Simulation summary

| crystal | space group | system | method | result |
|---|---|---|---|---|
| cubic Ru2 Ta1 Ti1 | No. 225 | cell parameters taken from TiTaMo₂ | PBE | average distance from each atom to its closest neighbor 2.772 Å; average Ru-site bond length (8 nearest neighbors) 2.772 Å |
| trigonal Cd1 Mg1 O4 Sn2 | No. 156 | cell parameters taken from MgCdZn₂O₄ | PBE | average distance from each atom to its closest neighbor 2.047 Å; average Sn-site bond length (4 nearest neighbors) 2.221 Å |
| rhombohedral N4 Ti1 Zr3 | No. 166 | +1.8% [11̄00]/[0001] shear strain | PBE | average distance from each atom to its closest neighbor 2.236 Å; shortest Zr–X distance (X in the first shell) 2.264 Å; d_max from Zr to its first coordination shell 2.304 Å |
| rhombohedral F1 Lu1 Se1 | No. 166 | cell parameters taken from LuSF | PBEsol | average distance from each atom to its closest neighbor 2.468 Å; average Se-site bond length (4 nearest neighbors) 2.674 Å |
| rhombohedral Ga1 N2 Sc1 | No. 166 | cell parameters taken from ScInN₂ | PBE | average distance from each atom to its closest neighbor 2.297 Å; average Ga-site bond length (6 nearest neighbors) 2.289 Å |
| orthorhombic Co1 Mg1 O2 | No. 47 | +2% (100) biaxial strain, out-of-plane dimension fixed | LDA | average distance from each atom to its closest neighbor 2.080 Å; shortest Mg–X distance (X in the first shell) 2.080 Å; d_max from Mg to its first coordination shell 2.119 Å |
| Mo1 Se4 W1 | - | two-dimensional crystal, ΔL/L0 = +1.5% along the in-plane direction orthogonal to a shortest lattice vector, other dimensions clamped | PBEsol | average distance from each atom to its closest neighbor 2.523 Å; thickness d from the bottommost to the topmost atom 3.322 Å; shortest Se–X distance (X in the first shell) 2.520 Å; d_max from Se to its first coordination shell 2.535 Å |
| trigonal Ge1 In3 Sb1 Se7 | No. 156 | cell parameters taken from GeBi₃SbSe₇ | rev-vdW-DF2 | average distance from each atom to its closest neighbor 2.793 Å; average In-site bond length (6 nearest neighbors) 2.867 Å |
| C1 Nb2 S2 | - | two-dimensional crystal, +3% uniaxial strain along the shortest lattice vector | LDA | average distance from each atom to its closest neighbor 2.304 Å; thickness d from the bottommost to the topmost atom 5.567 Å; shortest S–X distance (X in the first shell) 2.469 Å; d_max from S to its first coordination shell 2.484 Å; in-plane lateral strain -0.644 % |
| tetragonal Ag1 Au1 Sn1 | No. 139 | +3% strain along [110], no Poisson relaxation | PBEsol | average distance from each atom to its closest neighbor 2.786 Å; shortest Ag–X distance (X in the first shell) 2.864 Å; d_max from Ag to its first coordination shell 3.115 Å |
| monoclinic Cr1 H1 V1 | No. 8 | +4.5% (001) biaxial strain, out-of-plane dimension fixed | PBE | average distance from each atom to its closest neighbor 1.828 Å; shortest Cr–X distance (X in the first shell) 1.799 Å; d_max from Cr to its first coordination shell 1.799 Å |
| monoclinic Mo2 Se3 Te5 W2 | No. 6 | +2.25% [100]/[010] shear strain | PBE+D3(BJ) | average distance from each atom to its closest neighbor 2.653 Å; shortest Mo–X distance (X in the first shell) 2.518 Å; d_max from Mo to its first coordination shell 2.864 Å |